formula & system & theory & remark & product Si-F bond length (new bond) [angstrom] & product O-H bond length (new bond) [angstrom] \\
\hline
amorphous SiO2 with 1.4 free OH per nm² & etch step (*O)2SiF2 + HF(g) + NH3(g) → (*O)SiF3 + *OH + NH3(g) (HF breaking the Si-O back bond, with NH3 as the proton's relay; once the site has reacted with 1 HF), at the Si that starts bonded to F at 1.58, F at 1.58, O at 1.59 and O at 1.60 Å, whose 1.60 Å bond breaks, 1.45 nm² cell & r2SCAN+rVV10 & one patch of a glass that a learned potential made; one site of one small amorphous model; the surface is metastable, as it has a lower form & 1.57 & 0.96 \\